According to r²SCAN-D4//ωB97X-D3(BJ), the gas-phase dissociative ionization e⁻ + TiCpBr → TiCp⁺ + Br + 2 e⁻ (remark: not checked against measurements) has a thermochemical onset at 0 K of 10.45 eV.